double perovskite YBa₂SbO₆ (Fm3̄m), start: r²SCAN by G0W0@r²SCAN => minimum direct G0W0 band gap (r2SCAN starting point) 6.34 eV, Eg,dir − Eg (G0W0 on r2SCAN) 0.00 eV
barium bismuth oxide Ba₄Bi₂O (I4mm), start: r²SCAN by G0W0@r²SCAN => minimum direct G0W0 band gap (r2SCAN starting point) 1.40 eV, Eg,dir − Eg (G0W0 on r2SCAN) 0.00 eV